Simulation summary

Calculations on the (001) surface of Fe3Co2 (space group I4/mmm) (7.0 Å film) with PBEsol yield a specific surface energy of 3.03 J/m2.
Calculations on zinc replacing niobium (ZnNb) in wolframite-type indium niobate (1 in 4) with r²SCAN+D3(BJ)-ATM yield a ΔE_sub of 11.09 eV.
With AM05, we obtain for rhenium replacing molybdenum (ReMo) in CoMoNi2Si5 (space group I-4m2) (1 in 5) an electronic density of states near the Fermi level (within about 0.4 eV) of 0.469 states/eV per atom.
With r²SCAN, we obtain for Ag2CoF6Pd (space group P-1) (remark: without LO-TO splitting) a top zone-centre optical mode of 537 cm^-1.
Calculations on AgNiPd6 (space group P4/mmm) with HISS (remark: doubtful: the cells may be in different spin or electronic states, so their differences needn't come from the stated change) yield an electronic density of states near the Fermi level (within about 0.4 eV) of 0.388 states/eV per atom, a DOS spin polarization near EF of -54.10 % and a largest atomic spin magnetic moment of 1.547 Bohr magnetons.
Calculations on the (010) facet of ordered In0.2Al0.8As0.6Sb0.4 (space group Imm2) (8.4 Å film) with MACE-MPA-0 (machine-learned potential) yield a specific surface energy of 0.51 J/m2.
Calculations on the (110) facet of Cu4Y3Zn2 (space group C2/m) (15.5 Å film) with HSE06 yield a work function of 3.51 eV.
With HSE12, we obtain for the (100) facet of Au4Pd3Y (space group I4/mmm) (10.2 Å film) a work function of 4.47 eV.
Calculations on Sr2NiCu3Si2 (space group P3m1) with BEEF-vdW yield an electronic density of states near the Fermi level (within about 0.4 eV) of 0.420 states/eV per atom.
Calculations on the (110) facet of Ba3LaMg4 (space group P4/mmm) (5.9 Å film) with r²SCAN+D3(BJ)-ATM yield a work function of 2.64 eV.
With HSE06, we obtain for a neutral arsenic vacancy defect (VAs) in AsTa3 (space group P1) (32-atom cell) an electronic density of states near the Fermi level (within about 0.4 eV) of 0.479 states/eV per atom.
With r²SCAN+rVV10, we obtain for calcium replacing silver (CaAg) in Ag2CuFrSe2 (space group C2/m) (1 in 8) a net μ_spin per cell of 0.951 Bohr magnetons and a largest atomic spin magnetic moment of 0.147 Bohr magnetons.
Calculations on the (100) facet of BiCl6CuTl (space group C2) (10.4 Å film) with LDA yield a magnetization M of 0.11 μB per atom.
With r²SCAN+D3(BJ), we obtain for a 2D sheet of AlGeTe3 (space group P-31m) (1 layer) an electron affinity of 3.90 eV.
With r²SCAN, we obtain for BaMnP2S8 (space group P-3) a me* of 1.75 m_0.
Calculations on ordered Mg0.25Zn0.75Se0.5Te0.5 (space group Cmm2) with PET-OMat-S (machine-learned potential) yield a cell volume per atom of 27.5 Å3/atom.
Calculations on CoPdSb2 (space group P-3m1) with r²SCAN yield a cell volume per atom of 18.4 Å3/atom.
Calculations on the (100) facet of Cs3O4Re (space group I-42m) (6.7 Å film) with PBEsol yield an electron affinity of 1.53 eV.
With HSE06, we obtain for the (11-20) facet of AgAu2Mg4Rh (space group R-3m) (6.8 Å film) (remark: doubtful: it includes the strain energy of another functional's geometry) a specific surface energy of 1.01 J/m2.
With PBEsol, we obtain for the (001) facet of GaSc2Sn3 (space group I4_1/amd) (7.5 Å film) a computed bandgap energy of 0.00 eV.
Calculations on the (001) facet of Co4FeNi4 (space group I4/mmm) (5.2 Å film) with HISS yield a computed bandgap energy of 0.00 eV.
With WC, we obtain for the (110) surface of MnRh2Ga (space group Fm-3m) (10.6 Å film) a magnetization M of 1.06 μB per atom.
Calculations on the (10-10) surface of Au2Cu3In (space group P-62m) (8.5 Å film) with PET-OMat-S (machine-learned potential) yield a specific surface energy of 0.97 J/m2.
With HSE06, we obtain for the (010) facet of LaN2OTa (space group Pmc2_1) (11.3 Å film) an avg. NN distance rNN of 2.042 Å, an extent of the slab's atomic coordinates along the surface normal of 10.23 Å and a minimum atomic pair distance r_min of 1.819 Å.
Calculations on Mg4TeS3 (space group Amm2) with PBEsol yield a static relative permittivity of 7.3.
Calculations on a neutral antimony vacancy defect (VSb) in double perovskite Cl6Cs2NaSb (space group Fm-3m) (40-atom cell) with r²SCAN+D3(BJ)-ATM yield a net μ_spin per cell of 1 Bohr magnetons and a largest atomic spin magnetic moment of 0.199 Bohr magnetons.
With TM, we obtain for a neutral Hf-on-Zr antisite in Y2HfZrN4 (space group P2/m) (64-atom cell) (remark: doubtful) an electronic density of states near the Fermi level (within about 0.4 eV) of 0.266 states/eV per atom.
With r²SCAN, we obtain for bromine replacing tellurium (BrTe) in CdCu2GeSe2Te2 (space group Fmm2) (1 in 8) a unit-cell parameter a of 8.308 Å, a lattice constant b of 8.414 Å, a lattice parameter c of 11.82 Å, an average distance from the dopant site to its 4 nearest neighbors of 2.730 Å and a ΔV_atom/V_atom of 0.004 %.
With r²SCAN, we obtain for a neutral Rh-on-Sc antisite in Sc3RhPd2Ga3 (space group P-62m) (27-atom cell) an electronic density of states near the Fermi level (within about 0.4 eV) of 0.537 states/eV per atom.
Calculations on MoN3Ti2 (space group P4/mmm) with r²SCAN (remark: doubtful: the cell and its end members may not have kept one structure) yield an E_mix (ref. MoN and TiN, both Pm-3m) of -24.35 meV/atom.
With BEEF-vdW, we obtain for silver replacing cadmium (AgCd) (site 1 of 3) in ordered Cd0.6Zn0.4S0.8Te0.2 (space group C2) (1 in 9) (remark: doubtful: the moment doesn't fit the electron count, so bands are partly filled on this k-mesh) a net μ_spin per cell of 0.501 Bohr magnetons and a largest atomic spin magnetic moment of 0.096 Bohr magnetons.
Calculations on AgHfPd2 (space group P4/mmm) with PBEsol yield a B0 of 167 GPa.